Calculated properties

## initially bare Ag(100), after adsorbing 9.0 F per nm², 1.33 nm² cell
r²SCAN+rVV10 results
remark: from a provisional projection
mean ICOHP of the intact back bonds to Ag before the modification (surface Ag bonded to 3 F of the added atoms): -0.65 eV
mean ICOHP of the intact back bonds to Ag after the modification (surface Ag bonded to 3 F of the added atoms): -0.54 eV